WCrRuPt [Pmmm]
functional: DFT-r2SCAN
states at the Fermi level: 0.46 per eV per atom

Ag2CoV2Se6 [C2/m]
functional: DFT-r2SCAN
states at the Fermi level: 0.040 per eV per atom

Mn2Fe3Sn(PO4)6 [P1]
functional: r²SCAN+U
states at the Fermi level: 0.16 per eV per atom

Zr3CuZn8 intermetallic [R3m]
functional: DFT-r2SCAN
states at the Fermi level: 0.36 per eV per atom

YFe5B2 [Immm]
functional: DFT-r2SCAN
states at the Fermi level: 0.37 per eV per atom

LaSnGe (lanthanum tin germanide) [Cmcm]
functional: DFT-r2SCAN
states at the Fermi level: 0.62 per eV per atom

Ti2Pd2Pt intermetallic [Cmcm]
functional: DFT-r2SCAN
states at the Fermi level: 0.60 per eV per atom

MnRhAsO6 [P-31c]
functional: r²SCAN+U
states at the Fermi level: 0.41 per eV per atom